First-principles data

r2SCAN gives an O vacancy (charge +2) in amorphous In-Zn oxide (In:Zn = 1:3) (remark: not checked against measurements; a learned potential made the glass; without the cell's charged background, about 0.2 eV higher per unit of positive charge; with the core hole its sign may differ; some sites include a lasting rearrangement of the glass) an initial-state ΔEB(O 1s) (mean for the defect's O neighbors within 4 Å, referenced to the same atoms in the defect-free cell, averaged over 16 sites) of 0.16 eV, an initial-state O 1s BE shift (avg. over O within 4 Å of the defect vs. same atoms without it, min. of 16 sites) of -0.05 eV and a defect-induced change in the average initial-state 1s binding energy of the same oxygen atoms within 4 Å of the defect (maximum across 16 sites) of 0.32 eV.

r2SCAN gives an O atom (bonded to 1 In, 1 Ga and 1 Zn; to 2 In, 1 Ga and 1 Zn without the defect; 3.16 Å from the defect) at interstitial H (charge -1; as H on metal; nearest metals Ga at 1.6 Å, In at 2.0 Å, Ga at 2.9 Å, Ga at 3.1 Å and Ga at 3.1 Å) in low-density non-crystalline InGaZnO₄ (mass density 5.24 g/cm³) (remark: not checked against measurements; a learned potential made the glass; usually not the lowest form at this charge; without the cell's charged background, about 0.2 eV higher per unit of positive charge; with the core hole its sign may differ) an O 1s BE shift (initial state only) vs. mean O BE of the defect-free film of 0.15 eV and an O 1s binding energy shift in the initial-state approximation, relative to the same atom without the defect of -0.27 eV.

r2SCAN predicts that an O atom (bonded to 2 In and 1 Ga; 3.67 Å from the defect) at an O vacancy holding one H (charge +1; as H on metal; the missing O was bonded to 3 In and 1 Zn; nearest metals In at 1.9 Å, In at 2.5 Å, Zn at 2.6 Å, In at 2.7 Å and In at 3.3 Å) in amorphous In-Ga-Zn-O (In:Ga:Zn = 2:1:1) (remark: not checked against measurements; a learned potential made the glass; includes a lasting rearrangement of the glass; without the cell's charged background, about 0.2 eV higher per unit of positive charge; with the core hole its sign may differ) has an O 1s BE shift (initial state only) vs. mean O BE of the defect-free film of 0.04 eV and an O 1s binding energy shift in the initial-state approximation, relative to the same atom without the defect of 0.04 eV.

r2SCAN predicts that an O atom (bonded to 1 In and 2 Ga; 3.20 Å from the defect) at interstitial H (charge -1; as a hydroxyl; nearest metals In at 2.4 Å, In at 2.7 Å, In at 2.7 Å, In at 2.8 Å and In at 3.0 Å) in non-crystalline In-Ga oxide of metal composition In:Ga = 1:2 (remark: not checked against measurements; a learned potential made the glass; it may ionize in a larger cell; metals trap two of the electrons, and in HSE06 such forms are almost never as stable as charge +1; includes a lasting rearrangement of the glass; without the cell's charged background, about 0.2 eV higher per unit of positive charge; with the core hole its sign may differ) has an O 1s BE shift (initial state only) vs. mean O BE of the defect-free film of -0.14 eV and an O 1s binding energy shift in the initial-state approximation, relative to the same atom without the defect of -0.30 eV.

r2SCAN predicts that an O atom (bonded to 4 Zn; 3.17 Å from the defect) at an O vacancy holding two H (charge +2; as one H on metal and a hydroxyl; the missing O was bonded to 2 Ga and 1 Zn; nearest metals Ga at 1.8 Å, Zn at 1.9 Å, Ga at 2.0 Å, Ga at 3.2 Å and Ga at 3.4 Å) in amorphous In-Ga-Zn oxide (In:Ga:Zn = 1:1:4) (remark: not checked against measurements; a learned potential made the glass; without the cell's charged background, about 0.2 eV higher per unit of positive charge; with the core hole its sign may differ) has an O 1s BE shift (initial state only) vs. mean O BE of the defect-free film of 0.21 eV and an O 1s binding energy shift in the initial-state approximation, relative to the same atom without the defect of 0.20 eV.

r2SCAN predicts that an O atom (bonded to 3 In; 2.91 Å from the defect) at interstitial H (charge -1; as H on metal; nearest metals Zn at 1.8 Å, In at 1.9 Å, Zn at 3.0 Å, Zn at 3.1 Å and In at 3.2 Å) in amorphous In-Ga-Zn-O (In:Ga:Zn = 4:2:3) (remark: not checked against measurements; a learned potential made the glass; usually not the lowest form at this charge; without the cell's charged background, about 0.2 eV higher per unit of positive charge; with the core hole its sign may differ) has an O 1s BE shift (initial state only) vs. mean O BE of the defect-free film of -0.56 eV and an O 1s binding energy shift in the initial-state approximation, relative to the same atom without the defect of -0.16 eV.

r2SCAN gives an O atom (neighbours Ga at 1.92 Å (which has 4 O), Ga at 1.93 Å (6 O), In at 2.23 Å (4 O), In at 2.62 Å (7 O); 2.34 Å from the defect) at an O vacancy (charge 0; the missing O was bonded to 2 In and 1 Ga; nearest metals In at 1.5 Å, In at 1.8 Å, Ga at 1.9 Å, Ga at 3.5 Å and In at 3.6 Å) in non-crystalline In-Ga oxide of metal composition In:Ga = 2:1 (remark: not checked against measurements; a learned potential made the glass; with the core hole its sign may differ) an O 1s BE shift (initial state only) vs. mean O BE of the defect-free film of -0.11 eV and an O 1s binding energy shift in the initial-state approximation, relative to the same atom without the defect of 0.46 eV.

r2SCAN gives an O atom (bonded to 2 In and 1 Ga; 3.30 Å from the defect) at interstitial H (charge -1; as a hydroxyl; nearest metals Ga at 2.5 Å, Zn at 2.8 Å, In at 2.9 Å, Ga at 3.0 Å and Zn at 3.3 Å) in amorphous In-Ga-Zn-O (In:Ga:Zn = 1:1:2) (remark: not checked against measurements; a learned potential made the glass; metals trap two of the electrons, and in HSE06 such forms are almost never as stable as charge +1; includes a lasting rearrangement of the glass; without the cell's charged background, about 0.2 eV higher per unit of positive charge; with the core hole its sign may differ) an O 1s BE shift (initial state only) vs. mean O BE of the defect-free film of -0.23 eV and an O 1s binding energy shift in the initial-state approximation, relative to the same atom without the defect of -0.11 eV.

r2SCAN gives an O atom (bonded to 1 In and 2 Ga; 3.24 Å from the defect) at an O vacancy (charge +2; the missing O was bonded to 2 In and 2 Zn; nearest metals In at 2.0 Å, In at 2.2 Å, Zn at 2.7 Å, Zn at 3.2 Å and Zn at 3.7 Å) in amorphous In-Ga-Zn-O (In:Ga:Zn = 1:3:2) (remark: not checked against measurements; a learned potential made the glass; without the cell's charged background, about 0.2 eV higher per unit of positive charge; with the core hole its sign may differ) an O 1s BE shift (initial state only) vs. mean O BE of the defect-free film of 0.17 eV and an O 1s binding energy shift in the initial-state approximation, relative to the same atom without the defect of -0.15 eV.

r2SCAN gives an O atom (bonded to 2 Ga and 1 Zn; 3.80 Å from the defect) at interstitial H (charge -1; as a hydroxyl; nearest metals Zn at 2.3 Å, Ga at 2.5 Å, Ga at 2.5 Å, Zn at 2.6 Å and Zn at 2.8 Å) in amorphous In-Ga-Zn-O (In:Ga:Zn = 2:1:2) (remark: not checked against measurements; a learned potential made the glass; metals trap two of the electrons, and in HSE06 such forms are almost never as stable as charge +1; without the cell's charged background, about 0.2 eV higher per unit of positive charge; with the core hole its sign may differ) an O 1s BE shift (initial state only) vs. mean O BE of the defect-free film of 0.09 eV and an O 1s binding energy shift in the initial-state approximation, relative to the same atom without the defect of 0.03 eV.

r2SCAN gives an O atom (bonded to 4 Zn; 3.57 Å from the defect) at interstitial H (charge -1; as a hydroxyl; nearest metals Zn at 2.4 Å, Ga at 2.5 Å, Zn at 2.5 Å, Zn at 2.5 Å and Ga at 3.0 Å) in non-crystalline Ga-Zn oxide of metal composition Ga:Zn = 1:2 (remark: not checked against measurements; a learned potential made the glass; metals trap two of the electrons, and in HSE06 such forms are almost never as stable as charge +1; without the cell's charged background, about 0.2 eV higher per unit of positive charge; with the core hole its sign may differ) an O 1s BE shift (initial state only) vs. mean O BE of the defect-free film of -0.31 eV and an O 1s binding energy shift in the initial-state approximation, relative to the same atom without the defect of -0.10 eV.

r2SCAN predicts that an O atom (bonded to 3 Ga; 3.19 Å from the defect) at interstitial H (charge -1; as a hydroxyl; nearest metals Ga at 2.6 Å, Ga at 2.6 Å, In at 2.8 Å, Ga at 3.1 Å and Ga at 3.1 Å) in non-crystalline In-Ga oxide of metal composition In:Ga = 1:5 (remark: not checked against measurements; a learned potential made the glass; metals trap two of the electrons, and in HSE06 such forms are almost never as stable as charge +1; without the cell's charged background, about 0.2 eV higher per unit of positive charge; with the core hole its sign may differ) has an O 1s BE shift (initial state only) vs. mean O BE of the defect-free film of 0.23 eV and an O 1s binding energy shift in the initial-state approximation, relative to the same atom without the defect of 0.04 eV.

r2SCAN predicts that an O atom (bonded to 4 In; 2.85 Å from the defect) at interstitial H (charge +1; as a hydroxyl; nearest metals In at 2.6 Å, In at 2.7 Å, In at 2.7 Å, In at 3.0 Å and Ga at 3.0 Å) in amorphous In-Ga oxide (In:Ga = 1:1) (remark: not checked against measurements; a learned potential made the glass; includes a lasting rearrangement of the glass; without the cell's charged background, about 0.2 eV higher per unit of positive charge; with the core hole its sign may differ) has an O 1s BE shift (initial state only) vs. mean O BE of the defect-free film of 0.11 eV and an O 1s binding energy shift in the initial-state approximation, relative to the same atom without the defect of -0.06 eV.

r2SCAN predicts that an O atom (bonded to 4 In; 2.53 Å from the defect) at interstitial H (charge -1; as H on metal; nearest metals In at 1.9 Å, In at 2.0 Å, In at 3.2 Å, In at 3.4 Å and In at 3.5 Å) in amorphous In-Ga oxide (In:Ga = 3:1) (remark: not checked against measurements; a learned potential made the glass; usually not the lowest form at this charge; without the cell's charged background, about 0.2 eV higher per unit of positive charge; with the core hole its sign may differ) has an O 1s BE shift (initial state only) vs. mean O BE of the defect-free film of -0.07 eV and an O 1s binding energy shift in the initial-state approximation, relative to the same atom without the defect of -0.67 eV.

r2SCAN gives an O atom (of a hydroxyl; neighbours Zn at 1.98 Å (which has 4 O), In at 2.13 Å (5 O); H at 0.970 Å; 0.97 Å from the defect) at an O vacancy holding two H (charge +2; as one H on metal and a hydroxyl; the missing O was bonded to 1 Ga and 3 Zn; nearest metals Ga at 1.8 Å, Zn at 2.1 Å, Zn at 2.3 Å, Zn at 2.8 Å and Zn at 3.3 Å) in amorphous In-Ga-Zn-O (In:Ga:Zn = 1:3:6) (remark: not checked against measurements; a learned potential made the glass; the structure isn't a minimum in HSE06; without the cell's charged background, about 0.2 eV higher per unit of positive charge; with the core hole its sign may differ) an O 1s BE shift (initial state only) vs. mean O BE of the defect-free film of 0.50 eV and an O 1s binding energy shift in the initial-state approximation, relative to the same atom without the defect of 0.94 eV.

r2SCAN gives an O atom (bonded to 1 In, 1 Ga and 2 Zn; 3.45 Å from the defect) at interstitial H (charge +1; as a hydroxyl; nearest metals Zn at 2.6 Å, Ga at 2.7 Å, Zn at 2.8 Å, Zn at 2.8 Å and In at 2.9 Å) in amorphous In-Ga-Zn-O (In:Ga:Zn = 5:1:6) (remark: not checked against measurements; a learned potential made the glass; without the cell's charged background, about 0.2 eV higher per unit of positive charge; with the core hole its sign may differ) an O 1s BE shift (initial state only) vs. mean O BE of the defect-free film of 0.47 eV and an O 1s binding energy shift in the initial-state approximation, relative to the same atom without the defect of 0.33 eV.